Calculated properties

We ran r²SCAN+rVV10 on an antiparallel bilayer of MoSe2 on WSe2 midway between AbA BaB and AbA CbC stacking (sites lettered from the bottom, anions in capitals, strained to a common lattice) (remark: not checked against measurements) and found that its energy relative to AbA BaB stacking is 23.10 meV per unit cell, its interlayer spacing between the facing atomic planes is 3.401 Å and its electrostatic potential step (vacuum above minus below) is -30.6 mV.